First-principles data

Crystal & Space group & Case & Method & Remark & Lowest optical phonon at the zone centre (negative if imaginary) [cm⁻¹] \\
\hline
NpGa$_2$ & Fd$\bar{3}$m & - & r2SCAN & doubtful & 84.97 \\
Mn$_2$MoN & R$\bar{3}$m & - & PET-OMat-S (machine-learned potential) & not the ground state & 71.78 \\
FeNiAl2 & P4/mmm & - & optB86b-vdW & - & 192.4 \\
Cu5Hg2Al & I4/mmm & - & MACE-MPA-0 (machine-learned potential) & - & -46.90 \\
C9H6FNO3Te & P-1 & - & rVV10 & - & 40.09 \\
Ba$_2$ZnO$_3$ & P$\bar{3}$m1 & - & vdW-DF-C09 & - & -111.3 \\
CdCu7O8 & P3m1 & - & MACE-MPA-0 (machine-learned potential) & - & 21.30 \\
Hf$_6$CrOsRu$_4$ & Immm & - & PET-OMat-S (machine-learned potential) & - & 90.49 \\
PbAl$_2$SnO$_6$ & P4/mmm & - & SevenNet-l3i5 (machine-learned potential) & - & -204.4 \\
Ce$_2$Pt$_4$ZnAl$_3$ & P$\bar{4}$m2 & - & PET-OMat-S (machine-learned potential) & - & 50.42 \\
hcp Cu & P63/mmc & - & PBEsol & - & 112.6 \\
ordered HgS$_{0.125}$Se$_{0.875}$ & P3m1 & - & SevenNet-0 (machine-learned potential) & - & 10.68 \\
Mg$_4$Ta$_2$O$_9$ & P3c1 & - & MACE-MPA-0 (machine-learned potential) & - & 63.42 \\
ordered Mg$_{0.5}$Cd$_{0.25}$Zn$_{0.25}$O & P3m1 & under biaxial strain of -1.2% in the (0001) plane & PBEsol & - & 48.34 \\
CdZn3S3Se & Pmm2 & - & PET-OMAD-S (machine-learned potential) & - & 55.89 \\
ScInS$_2$ & P$\bar{3}$m1 & - & PET-MAD-S 1.6 (machine-learned potential) & - & -28.75 \\